Compound; Space group; Case; Method; V/N [Å3/atom]
HgZnS2; #160; (11-20) in-plane biaxial strain of -1.6%; DFT (PBEsol); 21.9
HfSSe; #10; -; optB88-vdW; 24.1